## Pb2W [P6_222, No. 180], +1% (0001) biaxial strain
PET-MAD-S 1.6 (machine-learned potential) results
energy relative to the unstrained cell: 2.112 meV/atom
mean in-plane stress, positive in tension: 1.479 GPa

## Mo2S5Se3W2, freestanding sheet, in-plane uniaxial ε = +3.6%, ⊥ shortest lattice translation
PET-MAD-S 1.6+D3(BJ) (machine-learned potential) results
energy relative to the unstrained cell: 14.70 meV/atom
uniaxial stress, positive in tension: 4.293 N/m

## Cu2S4SnZn [I-4, No. 82], -3% [001] uniaxial strain
PBEsol results
energy relative to the unstrained cell: 2.832 meV/atom
uniaxial stress, positive in tension: -1.477 GPa

## Hf2Ti2AlN3 [P63/mmc], +2% biaxial strain in the (0001) plane
r²SCAN results
remark: doubtful
energy relative to the unstrained cell: 11.79 meV/atom

## MgO3Zn2 [Cm, No. 8], +0.75% (001) biaxial strain
PET-OMAD-S (machine-learned potential) results
energy relative to the unstrained cell: 0.698 meV/atom
mean in-plane stress, positive in tension: 1.250 GPa

## CoNi3 [I4/mmm, No. 139], +3% [001] uniaxial strain
EAM (force field) results
energy relative to the unstrained cell: 4.027 meV/atom
uniaxial stress, positive in tension: 3.995 GPa

## MoS4W, freestanding sheet, under an in-plane biaxial strain of +2%
GFN1-xTB (tight binding) results
energy relative to the unstrained cell: 8.976 meV/atom
mean in-plane stress, positive in tension: 2.279 N/m

## cubic perovskite O3SrTi, +0.75% (001) biaxial strain
r²SCAN results
energy relative to the unstrained cell: 1.517 meV/atom
mean in-plane stress, positive in tension: 2.839 GPa

## MoO12W3 [P4, No. 75], -3.6% (100) biaxial strain
PET-MAD-S 1.6 (machine-learned potential) results
energy relative to the unstrained cell: 19.78 meV/atom
mean in-plane stress, positive in tension: -6.916 GPa

## GeSn [P3m1, No. 156], -1.2% (0001) biaxial strain
GFN1-xTB (tight binding) results
energy relative to the unstrained cell: 2.211 meV/atom
mean in-plane stress, positive in tension: -1.079 GPa

## AlGaInP3 [P3m1, No. 156], -1% (10-10) biaxial strain
GFN1-xTB (tight binding) results
energy relative to the unstrained cell: 1.900 meV/atom
mean in-plane stress, positive in tension: -1.335 GPa

## ScNbC2 [R-3m], -1% biaxial strain in the (0001) plane
MACE-MPA-0 (machine-learned potential) results
energy relative to the unstrained cell: 3.164 meV/atom
mean in-plane stress, positive in tension: -4.288 GPa

## Pb2SSe [P4/mmm, No. 123], uniaxial ε_[001] = +3%, ε_⊥ = 0
WC results
energy relative to the unstrained cell: 9.888 meV/atom
uniaxial stress, positive in tension: 3.585 GPa

## AsGaInSb [Cm, No. 8], +1% (010) biaxial strain
PBE results
energy relative to the unstrained cell: 1.718 meV/atom
mean in-plane stress, positive in tension: 0.950 GPa

## Ba2O6TiZr [Pmm2, No. 25], -2.25% (001) biaxial strain
PBE results
energy relative to the unstrained cell: 13.79 meV/atom
mean in-plane stress, positive in tension: -6.384 GPa

## wurtzite ClCu, -0.5% (0001) biaxial strain
SevenNet-l3i5 (machine-learned potential) results
energy relative to the unstrained cell: 0.194 meV/atom
mean in-plane stress, positive in tension: -0.312 GPa

## I2Mg [R-3m, No. 166], -1.5% (0001) biaxial strain
PET-OMat-S+D3(BJ) (machine-learned potential) results
energy relative to the unstrained cell: 3.093 meV/atom
mean in-plane stress, positive in tension: -1.032 GPa

## Ga3S4Sb [I4/mmm, No. 139], -4.5% (001) biaxial strain
MACE-MPA-0 (machine-learned potential) results
energy relative to the unstrained cell: 41.22 meV/atom
mean in-plane stress, positive in tension: -7.498 GPa

## Mo2S3Se5W2 [P3m1, No. 156], +1.6% (0001) biaxial strain
PBE+D3(BJ) results
energy relative to the unstrained cell: 7.314 meV/atom
mean in-plane stress, positive in tension: 3.847 GPa

## Mo2SeS3, sheet, +1.6% biaxial strain in its plane
LDA results
energy relative to the unstrained cell: 7.030 meV/atom
mean in-plane stress, positive in tension: 2.590 N/m

## Ca3O6W [R-3, No. 148], -2% (0001) biaxial strain
r²SCAN results
energy relative to the unstrained cell: 6.899 meV/atom
mean in-plane stress, positive in tension: -3.781 GPa

## cubic perovskite KNbO3, -1% (001) biaxial strain
PBEsol results
energy relative to the unstrained cell: 4.106 meV/atom
mean in-plane stress, positive in tension: -4.944 GPa

## CdSSeZn [P3m1, No. 156], -3% (0001) biaxial strain
PET-OMAD-S (machine-learned potential) results
energy relative to the unstrained cell: 13.53 meV/atom
mean in-plane stress, positive in tension: -3.215 GPa

## Al5CuMoW [P4/mmm, No. 123], applied [110]–[001] shear of +1.5%
MACE-MPA-0 (machine-learned potential) results
energy relative to the unstrained cell: 1.053 meV/atom
shear stress: 1.575 GPa

## Cu2NiPt [C2/m, No. 12], +3% biaxial strain in (010), no Poisson relaxation
PET-OMat-S (machine-learned potential) results
energy relative to the unstrained cell: 25.95 meV/atom
mean in-plane stress, positive in tension: 10.21 GPa

## Br10CdCs6Zn [I-42m, No. 121], +1% (001) biaxial strain
PBE results
energy relative to the unstrained cell: 0.176 meV/atom
mean in-plane stress, positive in tension: 0.101 GPa

## Sn3Ge4Si3 [Cm], +1.6% biaxial strain in the (100) plane
PBE results
energy relative to the unstrained cell: 4.817 meV/atom
mean in-plane stress, positive in tension: 1.871 GPa

## CaCu3Zn2 [Cmmm, No. 65], +1.5% [100] uniaxial strain
r²SCAN results
energy relative to the unstrained cell: 0.850 meV/atom
uniaxial stress, positive in tension: 1.151 GPa

## GeNi2Si [Pmc2_1, No. 26], -1.5% [100] uniaxial strain
MACE-MPA-0 (machine-learned potential) results
energy relative to the unstrained cell: 0.514 meV/atom
uniaxial stress, positive in tension: -0.845 GPa

## O3Sc2 [C2/m, No. 12], -3.6% [001] uniaxial strain
PBEsol results
energy relative to the unstrained cell: 9.820 meV/atom
uniaxial stress, positive in tension: -6.446 GPa

## Ge3Si5 [Cm, No. 8], +3% [100] uniaxial strain
LDA results
energy relative to the unstrained cell: 9.377 meV/atom
uniaxial stress, positive in tension: 4.816 GPa

## As2Mg4O9 [P-3c1, No. 165], -3.6% biaxial strain in (0001), no Poisson relaxation
r²SCAN results
remark: doubtful: it includes the strain energy of another functional's geometry
energy relative to the unstrained cell: 6.168 meV/atom